Crystal & Space group & System & Theory & Remark & Total magnetic moment per atom [Bohr magnetons per atom] \\
\hline
CuGeO3 & C2/m & sheet, 2 layers & rVV10 & not the ground state & 0.20 \\
W-Ir-Rh compound W$_2$IrRh & - & thin (110)-oriented layer, about 8 Å thick, with Co for the outermost Rh & HSE & - & 0.10 \\